SOGGA11-X predicts that GaAlS3 in Cc (+1.5% uniaxial strain along [001]) has a calculated Eg of 5.2 eV.

BLYP gives bismuth phosphate in Cmcm a calculated Eg of 4.0 eV. When BiPO4 (phase not stated) is measured, the band gap is 3.7 eV.

HSE12+SOC gives Ca6PtAg in Amm2 (+2.25% uniaxial strain along [010]) a calculated Eg of 0.0 eV.

hybrid DFT (HSE06) gives B3N2P in P3m1 a calculated Eg of 0.7 eV.

DFT (PBEsol) gives Pb3Zn3Se5Te in P3m1 (in the unit cell of Zn3Hg3Se5Te) a calculated Eg of 0.3 eV.

hybrid DFT (HSE06) gives Mo3SSe2Te3 in P3m1 a calculated Eg of 0.0 eV.

optB88-vdW gives tin disulfide in R-3m (in the unit cell of ZrS2) a calculated Eg of 0.8 eV. Measurements on unstrained SnS2 (P-3m1) find a band gap of 2.31 eV.

N12 predicts that rock-salt tantalum carbide (+1.6% (110) biaxial strain, out-of-plane dimension fixed) has a calculated Eg of 0.0 eV.

rSCAN predicts that Ag2IrHf in P4/mmm has a calculated Eg of 0.0 eV.

hybrid DFT (HSE06) predicts that barium nitride hydride in P-3m1 has a calculated Eg of 2.4 eV.

HISS+SOC gives cadmium pyroarsenate in C2/c a calculated Eg of 4.9 eV.

LC-ωPBE gives AlZnPTe in R3m a calculated Eg of 6.4 eV.

DFT (r2SCAN) predicts that Fe2Sr2OS2Cl2 in I4/mmm (-2% [001] uniaxial strain) has a calculated Eg of 0.0 eV.

DFT (LDA) gives Al6GaP7 in R3m a calculated Eg of 1.4 eV.

HSEsol predicts that PtPd5 in P4/mmm (remark: doubtful: it relaxed to a cell whose proportions differ from the given one's by over 8%) has a calculated Eg of 0.0 eV.

hybrid DFT (HSE06) predicts that GaK4I5 in I4 has a calculated Eg of 3.7 eV.